{"compound": "CoNi3Si8", "space_group": "Pm-3m", "system": "neutral Si-on-Ni antisite, 24-atom cell, from the pure elements", "method": "LDA", "remark": "doubtful: it includes the strain energy of another functional's geometry", "energy of formation [eV]": 3.1}
{"compound": "indium vanadium carbide InVC₂", "space_group": "P6₃mc", "system": "(10-10) slab, film thickness 5.9 Å", "method": "optB88-vdW", "electron affinity [eV]": 4.7}
{"compound": "HfZrSe3Te", "space_group": "P21/m", "system": "sheet, 1 layer", "method": "optB88-vdW", "remark": "doubtful", "average DOS within approximately ±0.2 eV of the Fermi level [states/eV per atom]": 0.108}
{"compound": "Mg₂SSe(11-20)", "space_group": "P3m1", "system": "film thickness 4.1 Å", "method": "PBE+D3(BJ)", "remark": "doubtful: it includes the strain energy of another functional's geometry", "surface energy per unit area [J/m²]": 0.6}